[GGA-PBEsol] MnFePd3Ni3 (Amm2), +3% biaxial strain in the (001) plane, other dimensions held: magnetization M = 1.21 μB per atom
[DFT-LDA] AsTaO4 (Cmmm), at 1.5 GPa: hole conductivity effective mass (directional harmonic mean) = 1.734 mₑ
[DFT-LDA] WPBr (P-6m2): volume per atom = 17.5 Å3/atom
[DFT-LDA] Cs3CoBr5 (I4/mcm), -2% biaxial strain in the (001) plane: magnetization M = 0.33 μB per atom